DFT results

We ran r²SCAN on BaSrZr₂O₆ (space group P4/mmm) (strained +1.8% in shear between [100] and [001]) (remark: doubtful: the result may have an error that comes from the set-up or the analysis) and found that its mean electron effective mass is 0.52 electron masses.